First-principles data

Calculations on a surface N atom (bonded to 2 H and Si, and to Hf of the adsorbate; level with the adsorbate-free surface's top heavy atom) beside intact adsorbed HfF4 on (0001)-oriented β-Si3N4 with surface concentrations of 6.0 × 10¹⁴ NH2/cm² and 6.0 × 10¹⁴ NH/cm² (coverage = 0.67/nm2) with r2SCAN on r2SCAN+rVV10 geometries yield a ground-state q_Bader(N) of -1.61 e and a Bader charge on N in the core-hole state, including the charge of the hole of -1.46 e.